First-principles data

K4H3Br (Pmmm) was studied in r²SCAN, where its conduction-band effective mass equals 0.53 m_e.

Within r2SCAN+D3(BJ), TlHSe (P-1) is found to have a conduction-band effective mass of 0.24 m_e.